Simulation summary

MACE-MPA-0 (machine-learned potential) predicts that GeSb2Se2Te2 (R-3m) has a formation energy from the elements of -0.05 eV/atom.

optB88-vdW gives a (110) film of TaTe4 (about 9 Å thick, with Se for the outermost Te) a density of states within about 0.2 eV of the Fermi energy of 0.436 states/eV per atom.

r²SCAN predicts that a P_{Si} center in SnGeSi (P-3m1) (site fraction 1/8) has a density of states within about 0.4 eV of the Fermi energy of 0.123 states/eV per atom.

LAK gives SrHfZn4Sb4 (P2/m) (remark: doubtful: it includes the strain energy of another functional's geometry) a formation energy from the elements of -0.16 eV/atom.

r²SCAN gives Ge substituting for Sb (next to 4 Ga) in In2Ga3Sb5 (Imm2) (20% Ge) a lattice constant a of 4.348 Å, a unit-cell edge length b of 22.14 Å, a lattice constant c of 6.206 Å, an average bond length at the dopant site (4 nearest neighbors) of 2.496 Å and an atomic volume change ΔΩ/Ω_0 of -4.609 %.

HSE06 predicts that the (11-20) surface of AgCrTe2 (P-3m1) (8.3 Å film) has a calculated electronic band gap of 0.00 eV.

PBE predicts that the (1 1 1) surface plane of Cs2SnI6 double perovskite (13.9 Å thick film) has an average nearest-neighbour interatomic distance of 3.178 Å, a height difference between the highest and lowest nuclei in the film of 10.32 Å and a closest atom–atom distance of 2.899 Å.

PBE predicts that the (0001) surface plane of Na3As-type Na3Sb (4.8 Å thick film) has an E_vac − E_CBM of 2.21 eV. Experimentally, Na3Sb (P63/mmc) has an electron affinity of 2.1 eV.